Calculated properties

Co16 Si7 Ti6 (Fm-3m, no. 225) | r²SCAN | formation enthalpy -0.53 eV/atom
Ca1 I6 La2 (C2/m, no. 12) | r²SCAN+rVV10 | formation enthalpy -1.69 eV/atom
ScCu2Ga3 (Immm) | r²SCAN | formation enthalpy -0.34 eV/atom
MgRu2Ge (Cmcm) | r²SCAN | formation enthalpy -0.17 eV/atom
CaMnOS (P63mc) | r²SCAN | formation enthalpy -2.19 eV/atom
Tl2BiScS4 (P2/m) | r²SCAN+rVV10 | formation enthalpy -1.04 eV/atom
Tb2Si2O7 (terbium disilicate) (P-1, no. 2) | r²SCAN | formation enthalpy -3.51 eV/atom
Ag1 C1 Hf2 Ti1 (P4/mmm, no. 123) | r²SCAN | formation enthalpy -0.42 eV/atom
Am2 O6 S1 (C2/c, no. 15) | r²SCAN | formation enthalpy -2.60 eV/atom
In2 Mg5 Si2 (Cmce, no. 64) | r²SCAN | formation enthalpy -0.09 eV/atom
I7 Se1 V3 (P1, no. 1) | r²SCAN+U+rVV10 | formation enthalpy -0.58 eV/atom
Al8 Co4 Sc1 (I4/mmm, no. 139) | r²SCAN | formation enthalpy -0.46 eV/atom
Ga9 Sc2 Zr1 (P4/mmm, no. 123) | r²SCAN | formation enthalpy -0.51 eV/atom
Br4 Cl2 Pu1 Rb2 (C2/m, no. 12) | r²SCAN+U | formation enthalpy -1.95 eV/atom
C22H18Br4O4 (C2/m) | r²SCAN+rVV10 | formation enthalpy -0.15 eV/atom
Au1 Ge2 La2 (C2/m, no. 12) | r²SCAN | formation enthalpy -0.92 eV/atom